First-principles data

1. pathway for N(NH2) insertion into the H3Si-SiH3 bond: CCSD(T) at the basis limit insertion barrier 12.62 kJ/mol, reaction energy -292.65 kJ/mol, singlet-triplet gap of the attacker 66.83 kJ/mol